First-principles data

With GGA-PBEsol, we obtain for Ge1 Si3 Ti3 Zr1 (Pm) ((001) biaxial strain, ε = +1.2%) a DOS near EF (about ±0.2 eV) of 0.296 states/eV per atom, a strain energy Es of 3.583 meV per atom and an average in-plane stress (σxx + σyy)/2 (tensile > 0) of 3.168 GPa.
Calculations on B20 nickel monosilicide with GGA-PBE yield a DOS near EF (about ±0.2 eV) of 0.334 states/eV per atom.
With RPBE, we obtain for In2O (Pn-3m) a DOS near EF (about ±0.2 eV) of 0.560 states/eV per atom.
Calculations on Ca1 O2 Te1 Ti1 (P3m1) (under +2.25% shear between [0001] and [1-100]) with GGA-PBE yield a DOS near EF (about ±0.2 eV) of 0.242 states/eV per atom, a strain energy Es of 1.093 meV per atom and a shear stress σs of 0.911 GPa.